Calculated properties

According to r2SCAN on r2SCAN+rVV10 geometries, a C atom (in a molecule with no bond to the surface; bonded to 2 C; one of 2 alike) of intact adsorbed 3-hexyne on low-cristobalite SiO2 (101) facet terminated by single silanols at 4.9/nm² (coverage = 0.61/nm2) has a ground-state Bader charge of C of -0.66 e, a Bader charge of C with the core hole (hole charge included) of -1.30 e and a Bader electron gain ΔN of the adsorbate in response to core ionization (overestimates the transferred charge) of 0.07.